Simulation summary

## Cs2Cd2Cl3Br3 (space group Pmm2)
MS2 results
remark: doubtful
reciprocal of the direction-averaged inverse hole effective mass: 0.771 m₀

## LaYO3 (space group P3m1), +4.5% biaxial strain in the (10-10) plane, other dimensions held
DFT (PBE) results
remark: doubtful
reciprocal of the direction-averaged inverse hole effective mass: 2.221 m₀

## GeO (space group Cmc21), at 4 GPa
DFT-LDA results
reciprocal of the direction-averaged inverse hole effective mass: 1.028 m₀

## Al3LaO6 (space group R3)
DFT (PBE) results
remark: doubtful
reciprocal of the direction-averaged inverse hole effective mass: 1.896 m₀